DFT results

Compound & Case & Method & Remark & Binding energy Eb of the nitrogen 1s level with respect to the vacuum level of the surface without adsorbates (calibrated to one measured line) [eV] & XPS chemical shift of N 1s from the substrate component [eV] \\
\hline
β-Si3N4(0001) with 6.0 NH2 and 6.0 NH per nm² & surface N atom (bonded to 2 H and Si, and to Al of the adsorbate; donating 2 H bonds to N; level with the adsorbate-free surface's top heavy atom) beside intact adsorbed AlMeCl2, coverage 0.67 per nm² & PBEsol ΔSCF on r2SCAN+rVV10 geometries & its lab check passed, but had no case like this & 402.87 & 2.32 \\